First-principles data

Crystal & Symmetry & Theory & Formation enthalpy [eV atom⁻¹] & observed \\
\hline
CdPtCl$_{6}$ & P$\bar{3}$1c & r²SCAN+rVV10 & -0.99 & - \\
Li2SeO4·H2O & P21 & r2SCAN & -1.41 & formation enthalpy -1420 kJ/mol for Li2SeO4(H2O), or -1.4717 eV/atom (single crystal, 298.15 K, solution calorimetry) \\
orthorhombic ordered Ba$_{0.5}$Ca$_{0.5}$O & Pnma & r2SCAN & -2.93 & - \\
AuF$_{2}$ & Immm & r²SCAN+rVV10 & -0.92 & - \\
BaGa$_{2}$H$_{2}$ & P$\bar{3}$m1 & r2SCAN & -0.56 & - \\
Sr$_{5}$BiNi$_{2}$O$_{10}$ & I4/mmm & r2SCAN & -2.20 & - \\
Y$_{2}$ScN$_{3}$ & P$\bar{3}$m1 & r2SCAN & -1.98 & - \\
ZnAl$_{2}$Se$_{4}$ & I$\bar{4}$ & r2SCAN & -0.99 & - \\